Calculated properties

| crystal | case | functional | remark | result |
|---|---|---|---|---|
| reaction Ru(dmbd)(CO)3* → Ru(CO)3* + dmbd* on Al-terminated RuAl(100) precovered with 16.1 H per nm² | 1.61 nm² cell, dmbd: 2,3-dimethylbutadiene | optB88-vdW//rev-vdW-DF2 | the same calculation in rev-vdW-DF2 missed its lab check on clean surfaces' barriers; DFT didn't follow the whole path | activation energy from the adsorbed reactant 0.27 eV; transition-state energy referenced to the vapour-phase reactant -2.21 eV |
| amorphous indium gallium zinc oxide with an atomic ratio of In:Ga:Zn = 2:1:2 | O atom (neighbours Ga at 1.95 Å (which has 4 O), Ga at 1.99 Å (4 O), Zn at 2.11 Å (5 O), In at 2.33 Å (5 O); 1.64 Å from the defect) at an O vacancy (charge +2; the missing O was bonded to 2 In, 1 Ga and 1 Zn; nearest metals Ga at 1.6 Å, Zn at 1.9 Å, In at 2.5 Å, In at 2.7 Å and In at 3.3 Å) | r2SCAN | such values missed their lab check; a learned potential made the glass; includes a lasting rearrangement of the glass | C_Q(¹⁷O) -5.30 MHz; quadrupole asymmetry parameter η 0.55 |
| H2O2 adsorbed on bare monoclinic HfO2(001) | coverage 0.95 per nm², reacted: split into O2H (on Hf) and H (on O), 1 O-H bond opened | RPBE-D3//r2SCAN+rVV10 | the surface is metastable, as it has a lower form; other products may be lower | reactive adsorption energy from the gas (negative if exothermic) -2.45 eV |
| the gas-phase dissociative ionization e⁻ + ScCp2(SiH3) → ScCp2 + SiH3⁺ + 2 e⁻ | - | ωB97M-V//ωB97X-D3(BJ) | not checked against measurements | thermodynamic energy threshold E_thr at 0 K 10.44 eV |